First-principles data

At the MS2 level, Nb6BiSb in Pm-3, #200 (+4.5% [001]/[110] shear strain) shows a density of states within about 0.2 eV of the Fermi energy of 0.448 states/eV per atom.